First-principles data

Crystal, Space group, Method, Reflectivity for light of wavelength 450 nm [%], Reflectivity for light of wavelength 550 nm [%], Reflectivity for light of wavelength 633 nm [%], Reflectivity for light of wavelength 650 nm [%]
Ca3Ge2Si2, Immm, r2SCAN, 36, 29, 28, 28
HfTe, P-6m2, r2SCAN, 46, 43, 46, 46
Ga12Al6Sn, R-3m, r2SCAN, 85, 85, 85, 85
Ca2Pt7AlAs3, I-4m2, r2SCAN, 48, 55, 58, 58
NbVMn2, Pmma, r2SCAN, 51, 49, 50, 50
Sc4Ru3Ge, R-3m, r2SCAN, 43, 42, 50, 51
PrPtSi, I4_1md, r2SCAN, 32, 47, 54, 54
TiVMoPt, F-43m, r2SCAN, 64, 65, 62, 62
SrZn2Si2, I4/mmm, r2SCAN, 53, 49, 52, 52
NiPtAl, I4mm, r2SCAN, 43, 47, 54, 55
LaRh2Sn2, P4/nmm, r2SCAN, 45, 49, 47, 47
white tin (tin), -, r2SCAN, 86, 85, 83, 82
Pd3In, Pm-3m, r2SCAN, 59, 67, 68, 68
YPd2Zn9, I4_1/amd, r2SCAN, 53, 59, 66, 66
Li4Ca5Pt4, I4/m, r2SCAN, 40, 48, 55, 56
La2NiSi, Amm2, r2SCAN, 48, 55, 56, 56